Calculated properties

[detailed balance with unit sticking on RPBE//rev-vdW-DF2] adsorbed SiHI3 on the silicon-terminated (210) surface of HfSi (indexed with b < c < a) (remark: the same calculation in rev-vdW-DF2 missed its lab check on binding energies; an adsorbate has partly split; some starts fell apart, so it may be short-lived): common logarithm of the desorption rate coefficient k_des in s⁻¹ at 200 °C = 7.6, common logarithm of the desorption rate coefficient k_des in s⁻¹ at 300 °C = 9.2, common logarithm of the desorption rate coefficient k_des in s⁻¹ at 400 °C = 10.3
[detailed balance with unit sticking on r2SCAN+rVV10//rev-vdW-DF2] cyclo[CH(SiI3)CHCHCHCH] adsorbed on Si/Ti-terminated Ti5Si3(0001) (remark: the same calculation in rev-vdW-DF2 missed its lab check on binding energies; run without spin, with rev-vdW-DF2's change with spin added; the program warned about an electronic state; some starts fell apart, so it may be short-lived): common logarithm of the desorption rate coefficient k_des in s⁻¹ at 200 °C = -7.7, common logarithm of the desorption rate coefficient k_des in s⁻¹ at 300 °C = -3.0, common logarithm of the desorption rate coefficient k_des in s⁻¹ at 400 °C = 0.3
[detailed balance with unit sticking on r2SCAN+rVV10//rev-vdW-DF2] cyclo[CH(SiH3)CHCHCHCH] adsorbate on Ni/Si-terminated NiSi(010), Miller indices for b < a < c (remark: the same calculation in rev-vdW-DF2 missed its lab check on binding energies): common logarithm of the desorption rate coefficient k_des in s⁻¹ at 200 °C = -13.7, common logarithm of the desorption rate coefficient k_des in s⁻¹ at 300 °C = -7.7, common logarithm of the desorption rate coefficient k_des in s⁻¹ at 400 °C = -3.6
[detailed balance with unit sticking on RPBE//rev-vdW-DF2] Al(C2H5)F2 adsorbed on Al-terminated D023-ZrAl3(110) (remark: the same calculation in rev-vdW-DF2 missed its lab check on binding energies): common logarithm of the desorption rate coefficient k_des in s⁻¹ at 200 °C = 4.8, common logarithm of the desorption rate coefficient k_des in s⁻¹ at 300 °C = 7.1, common logarithm of the desorption rate coefficient k_des in s⁻¹ at 400 °C = 8.6
[detailed balance with unit sticking on optB88-vdW//rev-vdW-DF2] AlH3 on the Al-terminated (100) surface of NiAl (remark: the same calculation in rev-vdW-DF2 missed its lab check on binding energies): common logarithm of the desorption rate coefficient k_des in s⁻¹ at 200 °C = -12.2, common logarithm of the desorption rate coefficient k_des in s⁻¹ at 300 °C = -7.1, common logarithm of the desorption rate coefficient k_des in s⁻¹ at 400 °C = -3.6
[detailed balance with unit sticking on r2SCAN+rVV10//rev-vdW-DF2] BHF2 adsorbed on Rh(100) (remark: the same calculation in rev-vdW-DF2 missed its lab check on binding energies; some starts fell apart, so it may be short-lived): common logarithm of the desorption rate coefficient k_des in s⁻¹ at 200 °C = 13.3, common logarithm of the desorption rate coefficient k_des in s⁻¹ at 300 °C = 13.3, common logarithm of the desorption rate coefficient k_des in s⁻¹ at 400 °C = 13.3
[detailed balance with unit sticking on optB88-vdW//rev-vdW-DF2] CH3CH(CH3)NCHCH3 on the Al-terminated (10-11) surface of Ni2Al3 (remark: the same calculation in rev-vdW-DF2 missed its lab check on binding energies): common logarithm of the desorption rate coefficient k_des in s⁻¹ at 200 °C = -5.7, common logarithm of the desorption rate coefficient k_des in s⁻¹ at 300 °C = -1.5, common logarithm of the desorption rate coefficient k_des in s⁻¹ at 400 °C = 1.5
[detailed balance with unit sticking on r2SCAN+rVV10//rev-vdW-DF2] Ti(C6H6)2 on (131)-oriented C54 TiSi2 with a mixed Si/Ti terminating layer (crystal axes chosen so that a < b < c) (remark: the same calculation in rev-vdW-DF2 missed its lab check on binding energies): common logarithm of the desorption rate coefficient k_des in s⁻¹ at 200 °C = 1.6, common logarithm of the desorption rate coefficient k_des in s⁻¹ at 300 °C = 4.2, common logarithm of the desorption rate coefficient k_des in s⁻¹ at 400 °C = 6.0
[detailed balance with unit sticking on r2SCAN+rVV10//rev-vdW-DF2] Al(C2H5)2I on Al-terminated θ-CuAl2(001) (remark: the same calculation in rev-vdW-DF2 missed its lab check on binding energies): common logarithm of the desorption rate coefficient k_des in s⁻¹ at 200 °C = 0.4
[detailed balance with unit sticking on r2SCAN+rVV10//rev-vdW-DF2] HCHO on η2-CuAl(001), Al/Cu termination, axes chosen so that b < c < a (remark: the same calculation in rev-vdW-DF2 missed its lab check on binding energies): common logarithm of the desorption rate coefficient k_des in s⁻¹ at 200 °C = -6.0, common logarithm of the desorption rate coefficient k_des in s⁻¹ at 300 °C = -2.0, common logarithm of the desorption rate coefficient k_des in s⁻¹ at 400 °C = 0.8
[detailed balance with unit sticking on r2SCAN+rVV10//rev-vdW-DF2] C6H6 on the (111) surface of platinum (remark: the same calculation in rev-vdW-DF2 missed its lab check on binding energies): common logarithm of the desorption rate coefficient k_des in s⁻¹ at 200 °C = -9.1, common logarithm of the desorption rate coefficient k_des in s⁻¹ at 300 °C = -4.4, common logarithm of the desorption rate coefficient k_des in s⁻¹ at 400 °C = -1.1
[detailed balance with unit sticking on optB88-vdW//rev-vdW-DF2] Ru(acac)2(CO)2 adsorbed on Ru(10-11), acac: acetylacetonate (remark: the same calculation in rev-vdW-DF2 missed its lab check on binding energies): common logarithm of the desorption rate coefficient k_des in s⁻¹ at 200 °C = -25.0, common logarithm of the desorption rate coefficient k_des in s⁻¹ at 300 °C = -16.7, common logarithm of the desorption rate coefficient k_des in s⁻¹ at 400 °C = -10.9
[detailed balance with unit sticking on rev-vdW-DF2] cyclo[CH(SiCl3)CHCHCHCH]* on Si-terminated Mo5Si3(110) (remark: this method missed its lab check on binding energies): common logarithm of the desorption rate coefficient k_des in s⁻¹ at 200 °C = 2.0, common logarithm of the desorption rate coefficient k_des in s⁻¹ at 300 °C = 5.0, common logarithm of the desorption rate coefficient k_des in s⁻¹ at 400 °C = 7.1
[detailed balance with unit sticking on rev-vdW-DF2] adsorbed Al(acac)(CH3)2 on molybdenum (111), acac: acetylacetonate (remark: this method missed its lab check on binding energies): common logarithm of the desorption rate coefficient k_des in s⁻¹ at 200 °C = -16.5, common logarithm of the desorption rate coefficient k_des in s⁻¹ at 300 °C = -10.1, common logarithm of the desorption rate coefficient k_des in s⁻¹ at 400 °C = -5.6
[detailed balance with unit sticking on rev-vdW-DF2] CH3C(CH2)CH3 adsorbed on RuAl(110) exposing both Al and Ru atoms (remark: this method missed its lab check on binding energies): common logarithm of the desorption rate coefficient k_des in s⁻¹ at 200 °C = 4.2, common logarithm of the desorption rate coefficient k_des in s⁻¹ at 300 °C = 6.5, common logarithm of the desorption rate coefficient k_des in s⁻¹ at 400 °C = 8.1
[detailed balance with unit sticking on r2SCAN+rVV10//rev-vdW-DF2] Mo(CO)6 on the Mo/Si-terminated (110) surface of tetragonal MoSi2 (remark: the same calculation in rev-vdW-DF2 missed its lab check on binding energies): common logarithm of the desorption rate coefficient k_des in s⁻¹ at 200 °C = 4.7, common logarithm of the desorption rate coefficient k_des in s⁻¹ at 300 °C = 6.9, common logarithm of the desorption rate coefficient k_des in s⁻¹ at 400 °C = 8.5
[detailed balance with unit sticking on r2SCAN+rVV10//rev-vdW-DF2] HF adsorbed on CoSi2(110) exposing both Co and Si atoms (remark: the same calculation in rev-vdW-DF2 missed its lab check on binding energies): common logarithm of the desorption rate coefficient k_des in s⁻¹ at 200 °C = 11.0, common logarithm of the desorption rate coefficient k_des in s⁻¹ at 300 °C = 11.4, common logarithm of the desorption rate coefficient k_des in s⁻¹ at 400 °C = 11.7
[detailed balance with unit sticking on r2SCAN+rVV10//rev-vdW-DF2] SiH2Br2/ZrSi2(021) (c < a < b setting, Si-terminated) (remark: the same calculation in rev-vdW-DF2 missed its lab check on binding energies): common logarithm of the desorption rate coefficient k_des in s⁻¹ at 200 °C = 11.7, common logarithm of the desorption rate coefficient k_des in s⁻¹ at 300 °C = 12.5, common logarithm of the desorption rate coefficient k_des in s⁻¹ at 400 °C = 13.0
[detailed balance with unit sticking on rev-vdW-DF2] C2H6 adsorbed on Ir(100) (remark: this method missed its lab check on binding energies): common logarithm of the desorption rate coefficient k_des in s⁻¹ at 200 °C = 11.1, common logarithm of the desorption rate coefficient k_des in s⁻¹ at 300 °C = 11.5, common logarithm of the desorption rate coefficient k_des in s⁻¹ at 400 °C = 11.8